diffusion of Sn in the plane of the coincidence interface of Rh(111) with Si-terminated 3C-SiC(111), 4:3 heterointerface supercell, azimuthal angle 30°, misfit strain of 0.7% and 0.7% accommodated in SiC / r2SCAN meta-GGA (remark: this method missed its lab check; an idealized interface) / energy penalty for substitutional occupancy by Sn relative to its most stable state there 0.00 eV / energy of the Sn–vacancy pair on the Rh lattice sites above the Sn ground-state configuration there 1.17 eV
diffusion of Sn along the (11-21)[1-100] symmetric tilt GB in hcp Ru / DFT (PBEsol) (remark: the same calculation in r2SCAN missed its lab check) / energy penalty for substitutional occupancy by Sn relative to its most stable state there 0.00 eV / energy of the Sn–vacancy pair on the Ru lattice sites above the Sn ground-state configuration there 1.44 eV